We ran B3LYP on TiPtSi (space group F-43m) ([001] axis strained uniaxially by +1%) and found that its theoretical bandgap energy is 2.04 eV.

When Sb2GeO5 (space group Cmc21) (+2.25% shear strain between [100] and [001]) is calculated with PBEsol, the mean NN distance is 1.890 angstrom, the minimum distance from O to its nearest neighbors is 1.762 angstrom and the longest center-to-vertex distance in the O coordination polyhedron is 2.377 angstrom.

When SrPbHf<sub>2</sub>O<sub>6</sub> (space group P4/mmm) is calculated with GW (G0W0 from PBE), the theoretical direct band gap is 3.893 eV.

We ran MACE-MPA-0 (machine-learned potential) on rock-salt YN (space group Fm-3m) and found that its bulk elastic modulus is 158 GPa.

We ran GFN1-xTB (tight binding) on In<sub>2</sub>GaAlAs<sub>4</sub> (space group R3m) ([0001] axis strained uniaxially by -2.25%) and found that its cell volume per atom is 24.3 Å³ per atom.

When Al<sub>3</sub>V<sub>2</sub>As<sub>3</sub> (space group R32) (constrained to the In<sub>3</sub>V<sub>2</sub>As<sub>3</sub> lattice) is calculated with PBEsol, the magnetic moment is 0.53 μB/atom.

When InGaAlP<sub>3</sub> (space group Imm2) (biaxially strained by +3% in the (001) plane, cell otherwise fixed) is calculated with GFN1-xTB (tight binding), the E<sub>strained</sub> − E<sub>unstrained</sub> is 19.14 meV per atom and the average in-plane stress (tensile positive) is 4.124 GPa.

We ran PBE on YAlO<sub>3</sub> (space group Imma) (pressure: 2 GPa) and found that its theoretical direct band gap is 4.442 eV.

When Ge2As2Te5 (space group P-3m1) (+3% uniaxial strain along [11-20]) is calculated with LDA (remark: doubtful: the gap is so narrow that the bands may be crossed or inverted), the theoretical bandgap energy is 0.08 eV.

When HfZr<sub>2</sub>TiO<sub>8</sub> (space group Cmm2) (under biaxial strain of -4.5% in the (001) plane) is calculated with r2SCAN, the cell volume per atom is 11.4 Å³ per atom.

When SnSi<sub>2</sub>GeO<sub>8</sub> (space group P-4m2) is calculated with rigid-ion Morse (force field), the cell volume per atom is 20.6 Å³ per atom.

We ran PBE0@PBE on Ga<sub>4</sub>Al<sub>2</sub>PAs<sub>5</sub> (space group Cm) (biaxially strained by +3% in the (100) plane, cell otherwise fixed) and found that its theoretical direct band gap is 1.790 eV.

We ran AM05 on Al4PAs3 (space group R3m) (+3% biaxial strain in the (0001) plane) and found that its theoretical bandgap energy is 1.24 eV.

When a freestanding sheet of Ga3TeSeS is calculated with r2SCAN, the conduction-band effective mass is 0.22 m_0.

We ran PET-MAD-S 1.6 (machine-learned potential) on Ta<sub>3</sub>MoO<sub>6</sub> (space group R3) and found that its cell volume per atom is 11.3 Å³ per atom.

When InGaS<sub>2</sub> (space group R3m) is calculated with MACE-MPA-0+D3(BJ) (machine-learned potential), the modulus of rigidity (Hill average) is 23.20 GPa, the aggregate Young's modulus Y (VRH) is 57.24 GPa, the elastic stiffness constant C<sub>11</sub> is 82.83 GPa, the elastic stiffness constant C<sub>12</sub> is 28.06 GPa, the elastic stiffness constant C<sub>13</sub> is 7.88 GPa and the elastic stiffness constant C<sub>33</sub> is 73.17 GPa.